Computed values

1. adsorbate-free Pt(111), surface Pt atom (bonded to 9 Pt, and to C of the adsorbate; 0.1 Å above the adsorbate-free surface's top heavy atom; one of 5 alike) beside the adsorbed product of the step W(CO)5* → W(CO)4* + CO* (earlier: W(CO)6 dissociates at its bond to CO), surface coverage 0.94 nm⁻²: RPBE ΔSCF on r2SCAN+rVV10 geometries (remark: its lab check passed, but had no case like this; the program warned about the relaxation's electronic state; the product may have lower forms) binding energy of the Pt 4f7/2 photoemission line (zero at the Fermi level, calibrated using one measured line) 71.16 eV, platinum 4f7/2 core-electron binding energy shift (ΔCEBE) from the same level in the substrate 0.10 eV